Computed values

According to scalar-relativistic LDA, a free pair of neutral silicon and tungsten atoms (lowest electronic state found, spin-unrestricted) (remark: unlike r2SCAN's) has a net unpaired electron count at an internuclear distance of 1 Å of 0.00, a net unpaired electron count at an internuclear distance of 1.3 Å of 2 and a net unpaired electron count at an internuclear distance of 2.2 Å of 2.
At the scalar-relativistic PBE0 level, a free pair of neutral aluminum and strontium atoms (lowest electronic state found, spin-unrestricted) (remark: unlike r2SCAN's) shows a net unpaired electron count at an internuclear distance of 0.35 Å of 1.
At the scalar-relativistic r2SCAN level, a free pair of neutral cobalt and antimony atoms (lowest electronic state found, spin-unrestricted) shows a net unpaired electron count at an internuclear distance of 0.7 Å of 2, a net unpaired electron count at an internuclear distance of 0.8 Å of 2, a net unpaired electron count at an internuclear distance of 0.9 Å of 0.00, a net unpaired electron count at an internuclear distance of 1 Å of 2, a net unpaired electron count at an internuclear distance of 1.1 Å of 2 and a net unpaired electron count at an internuclear distance of 1.2 Å of 2.
According to scalar-relativistic r2SCAN, a free pair of neutral iodine and barium atoms (lowest electronic state found, spin-unrestricted) has a net unpaired electron count at an internuclear distance of 2.6 Å of 1.
According to scalar-relativistic r2SCAN, an isolated pair of neutral Rb and Hf atoms (lowest electronic state found, spin-unrestricted) has a net unpaired electron count at an internuclear distance of 0.35 Å of 1, a net unpaired electron count at an internuclear distance of 0.4 Å of 1, a net unpaired electron count at an internuclear distance of 0.45 Å of 3, a net unpaired electron count at an internuclear distance of 0.5 Å of 3, a net unpaired electron count at an internuclear distance of 0.6 Å of 1 and a net unpaired electron count at an internuclear distance of 0.7 Å of 1.
At the scalar-relativistic r2SCAN level, a free pair of neutral manganese and cadmium atoms (lowest electronic state found, spin-unrestricted) (remark: spin-contaminated, so the true ground state's may differ) shows a net unpaired electron count at an internuclear distance of 0.3 Å of 1, a net unpaired electron count at an internuclear distance of 1.4 Å of 3, a net unpaired electron count at an internuclear distance of 1.5 Å of 5, a net unpaired electron count at an internuclear distance of 1.6 Å of 5, a net unpaired electron count at an internuclear distance of 1.8 Å of 5 and a net unpaired electron count at an internuclear distance of 2 Å of 5.
According to scalar-relativistic r2SCAN, a free pair of neutral zirconium and xenon atoms (lowest electronic state found, spin-unrestricted) has a net unpaired electron count at an internuclear distance of 2.2 Å of 4, a net unpaired electron count at an internuclear distance of 2.4 Å of 4, a net unpaired electron count at an internuclear distance of 2.6 Å of 4, a net unpaired electron count at an internuclear distance of 2.8 Å of 4, a net unpaired electron count at an internuclear distance of 3 Å of 4 and a net unpaired electron count at an internuclear distance of 3.25 Å of 4.
According to scalar-relativistic r2SCAN, a free pair of neutral fluorine and lanthanum atoms (lowest electronic state found, spin-unrestricted) (remark: spin-contaminated, so the true ground state's may differ) has a net unpaired electron count at an internuclear distance of 1.5 Å of 0.00 and a net unpaired electron count at an internuclear distance of 1.6 Å of 0.00.
According to scalar-relativistic CCSD(T), an isolated pair of neutral Mg and Ca atoms (lowest electronic state found, spin-unrestricted) (remark: unlike r2SCAN's) has a net unpaired electron count at an internuclear distance of 2.2 Å of 2.
At the scalar-relativistic ωB97M-V level, an isolated pair of neutral Be and Ge atoms (lowest electronic state found, spin-unrestricted) (remark: unlike r2SCAN's) shows a net unpaired electron count at an internuclear distance of 1.1 Å of 0.00 and a net unpaired electron count at an internuclear distance of 1.2 Å of 0.00.
At the scalar-relativistic r2SCAN level, an isolated pair of neutral H and La atoms (lowest electronic state found, spin-unrestricted) (remark: spin-contaminated, so the true ground state's may differ) shows a net unpaired electron count at an internuclear distance of 0.05 Å of 2, a net unpaired electron count at an internuclear distance of 0.07 Å of 2, a net unpaired electron count at an internuclear distance of 0.1 Å of 2, a net unpaired electron count at an internuclear distance of 0.125 Å of 2, a net unpaired electron count at an internuclear distance of 0.5 Å of 0.00 and a net unpaired electron count at an internuclear distance of 0.6 Å of 0.00.
At the scalar-relativistic r2SCAN level, an isolated pair of neutral He and Cu atoms (lowest electronic state found, spin-unrestricted) shows a net unpaired electron count at an internuclear distance of 1.2 Å of 1, a net unpaired electron count at an internuclear distance of 1.3 Å of 1, a net unpaired electron count at an internuclear distance of 1.4 Å of 1, a net unpaired electron count at an internuclear distance of 1.5 Å of 1, a net unpaired electron count at an internuclear distance of 1.6 Å of 1 and a net unpaired electron count at an internuclear distance of 1.8 Å of 1.
At the scalar-relativistic LDA level, a free pair of neutral gallium and tantalum atoms (lowest electronic state found, spin-unrestricted) (remark: unlike r2SCAN's) shows a net unpaired electron count at an internuclear distance of 0.35 Å of 0.00, a net unpaired electron count at an internuclear distance of 1.6 Å of 0.00, a net unpaired electron count at an internuclear distance of 1.8 Å of 0.00, a net unpaired electron count at an internuclear distance of 2 Å of 0.00 and a net unpaired electron count at an internuclear distance of 2.2 Å of 4.
According to scalar-relativistic r2SCAN, a free pair of neutral chlorine and iodine atoms (lowest electronic state found, spin-unrestricted) (remark: spin-contaminated, so the true ground state's may differ) has a net unpaired electron count at an internuclear distance of 0.3 Å of 2.
At the scalar-relativistic r2SCAN level, a free pair of neutral nitrogen and ruthenium atoms (lowest electronic state found, spin-unrestricted) shows a net unpaired electron count at an internuclear distance of 0.45 Å of 1, a net unpaired electron count at an internuclear distance of 0.5 Å of 1, a net unpaired electron count at an internuclear distance of 0.6 Å of 1, a net unpaired electron count at an internuclear distance of 0.7 Å of 1, a net unpaired electron count at an internuclear distance of 0.8 Å of 1 and a net unpaired electron count at an internuclear distance of 0.9 Å of 1.
At the scalar-relativistic PBE0 level, a free pair of neutral phosphorus and rhenium atoms (lowest electronic state found, spin-unrestricted) (remark: unlike r2SCAN's) shows a net unpaired electron count at an internuclear distance of 1.4 Å of 2, a net unpaired electron count at an internuclear distance of 1.5 Å of 2, a net unpaired electron count at an internuclear distance of 1.6 Å of 2 and a net unpaired electron count at an internuclear distance of 1.8 Å of 2.